First-principles data

When W substituting for Mg in MgCN2 (R-3m) (1 in 13) is calculated with DFT (r2SCAN), the lattice constant a is 3.252 Å, the lattice parameter c is 14.22 Å, the mean dopant-site bond length (CN = 6) is 2.184 Å and the ΔV_atom/V_atom is -0.118 %. We ran DFT (PBEsol) on Fe7Al2 (P-3m1) and found that its lattice constant a is 4.008 Å and its lattice parameter c is 7.333 Å. When a chlorine-on-selenium substitution (site 2 of 3) in NiPd3Se8 (C2/m) (1 in 24) is calculated with r2SCAN+D3(BJ), the lattice constant a is 9.847 Å, the unit cell dimension b is 7.384 Å, the lattice parameter c is 8.066 Å, the mean dopant-site bond length (CN = 3) is 2.534 Å and the ΔV_atom/V_atom is 0.353 %. We ran DFT (r2SCAN) on a calcium-on-yttrium substitution in Al3IrY2 (P6_3/mmc) (1 in 12) and found that its lattice constant a is 5.519 Å, its lattice parameter c is 8.680 Å, its mean dopant-site bond length (CN = 16) is 3.245 Å and its ΔV_atom/V_atom is 0.086 %. We ran DFT (PBEsol) on Ag substituting for Fe in D019 Fe3Ga (P63/mmc) (8.33% Ag) and found that its lattice constant a is 5.153 Å, its lattice parameter c is 4.159 Å, its mean dopant-site bond length (CN = 12) is 2.595 Å and its ΔV_atom/V_atom is 3.761 %. We ran DFT (r2SCAN) on a scandium-on-tantalum substitution in AlRu4TaTi2 (R3m) (1 in 4) and found that its lattice constant a is 4.344 Å, its lattice parameter c is 21.30 Å, its mean dopant-site bond length (CN = 8) is 2.703 Å and its ΔV_atom/V_atom is 0.041 %. When a magnesium-on-tungsten substitution in hexagonal CW (P-6m2) (6.25% Mg) is calculated with DFT (r2SCAN), the lattice constant a is 2.924 Å, the lattice parameter c is 2.828 Å, the mean dopant-site bond length (CN = 6) is 2.290 Å and the ΔV_atom/V_atom is 0.546 %. When Bi3InSe6 (P21/m) is calculated with DFT (r2SCAN), the lattice constant a is 12.52 Å, the unit cell dimension b is 4.163 Å and the lattice parameter c is 12.74 Å.